Simulation summary

We ran DFT (r2SCAN) on ordered W₀.₇₅Mo₀.₂₅Se₀.₅S₁.₅ in P-6m2 and found that its refractive index for light polarized perpendicular to the c axis is 3.749 and its n_c is 2.403.
We ran DFT (r2SCAN) on GeTaF₇ in P2₁ and found that its refractive index n_b (E ∥ b) is 1.646, its refractive index n for polarisation along θ = 74° from z, φ = 180° from x is 1.656 and its refractive index n for polarisation along θ = 16° from z, φ = 0° from x is 1.696.
When LaTiNbO₆ in C2 is calculated with DFT (r2SCAN), the refractive index n for polarisation along θ = 61° from z, φ = 0° from x is 2.016, the refractive index n_b (E ∥ b) is 2.251 and the refractive index n for polarisation along θ = 29° from z, φ = 180° from x is 2.283.
We ran DFT (r2SCAN) on tetragonal PbTeO₃ and found that its refractive index for light polarized perpendicular to the c axis is 2.236 and its n_c is 2.194. As measured, PbTeO3 (plumbotellurite, α, orthorhombic) has a refractive index of 2.23 (at 589 nm).
When SrCaZnP₂ in Cmc2₁ is calculated with DFT (r2SCAN), the refractive index for light polarized along the a axis is 2.945, the refractive index n_b (E ∥ b) is 2.800 and the n_c is 2.823.
We ran DFT (r2SCAN) on SrCaNF in R3m and found that its refractive index for light polarized perpendicular to the c axis is 2.099 and its n_c is 1.910.
We ran DFT (r2SCAN) on ordered Cd₀.₅Zn₀.₅Se in P-4m2 and found that its refractive index for light polarized perpendicular to the c axis is 2.546 and its n_c is 2.555.
When AgGa5S8 in P-42m is calculated with DFT (r2SCAN), the refractive index for light polarized perpendicular to the c axis is 2.372 and the n_c is 2.375.